First-principles data

* Li3Y5S8 (space group R-3m): r2SCAN+rVV10 calculated band gap 0.00 eV
* ordered BeTe0.75Se0.25 (space group P-4m2): r2SCAN+rVV10 share of the equilibrium shape on {001} 0.0 %
* La24YIn7O48 (space group Cm): r2SCANh energy of formation -3.29 eV per atom
* KAu2Bi4 (100) surface (space group P42/mnm): r2SCAN+rVV10 surface energy 0.44 J/m²
* 1T-VSe2: r²SCAN barrier to sliding 1.13 meV/Å², barrier to sliding, at the harder gap if there are two 1.13 meV/Å²
* Cu7Al3 (space group C2/m): r²SCAN net moment 0.00 μB per atom
* Sc2Rh6B (space group Fm-3m): r²SCAN energy of formation -0.81 eV per atom
* BaTi4O9 (space group Pmmn): r²SCAN electronic permittivity 5.21, lowest optical vibration at Γ 48 cm⁻¹, highest vibration at Γ, with the longitudinal shift 950 cm⁻¹
* Na6CdCl8 (space group Fm-3m): r2SCAN+rVV10 energy of formation -2.01 eV per atom
* BaCa7Zr12O32 (space group Cm): r²SCAN energy of formation -3.56 eV per atom
* BiAl7Ta16O48 (space group Fmmm), nonmagnetic calculation: r²SCAN density 8.51 g/cm³, cohesive energy 7.01 eV/atom
* Ge2AsS2 (60-1) surface (space group C2/m): r2SCAN+D4 (remark: perhaps lowered by a distortion) surface energy 0.16 J/m²